Simulation summary

Q: What does PW91 give for Ga5VTi [Pmc21] ((010) biaxial strain, ε = +2%)?
A: The D(E) averaged from about 0.4 eV below to about 0.4 eV above E_F is 0.509 states/eV per atom.

Task: estimate the PBE+D3(BJ) result for TaWS2Se2 [P3m1] (in the WVS2Se2 lattice).
Answer: D(E) averaged from about 0.4 eV below to about 0.4 eV above E_F 0.352 states/eV per atom

Q: What does DFT-PBE give for antiperovskite MgCCo3 (FM ordering)?
A: The D(E) averaged from about 0.4 eV below to about 0.4 eV above E_F is 0.859 states/eV per atom, the spin polarisation in the vicinity of the Fermi level is -27.42 % and the max. atomic spin moment m_s is 0.402 Bohr magnetons.

Q: What does rVV10 give for MoW2NbS8 [P3m1] (pressure: 4 GPa) (remark: doubtful)?
A: The D(E) averaged from about 0.4 eV below to about 0.4 eV above E_F is 0.187 states/eV per atom.

Q: What does r2SCAN+rVV10 give for Al6C3As2 [R-3m]?
A: The D(E) averaged from about 0.4 eV below to about 0.4 eV above E_F is 0.120 states/eV per atom.

Q: What does PBE+D3 give for Ga8Ca3 [Immm] ((001) biaxial strain, ε = -1%)?
A: The D(E) averaged from about 0.4 eV below to about 0.4 eV above E_F is 0.347 states/eV per atom.

Q: What does DFT-r2SCAN give for ordered Sn1.5Ge0.5C [P63mc]?
A: The D(E) averaged from about 0.4 eV below to about 0.4 eV above E_F is 0.193 states/eV per atom.

Task: estimate the r2SCAN+rVV10 result for ordered SnS0.75Se1.25 [P3m1] (in the Mo4S3Se5 lattice) (remark: doubtful).
Answer: D(E) averaged from about 0.4 eV below to about 0.4 eV above E_F 0.512 states/eV per atom